DFT results

[r2SCAN+D4] Al4SbP3 [P-43m] (remark: doubtful: it includes the strain energy of another functional's geometry): energy of mixing ΔE_mix (reference states: AlP and AlSb, both in space group F-43m) = 64.40 meV per atom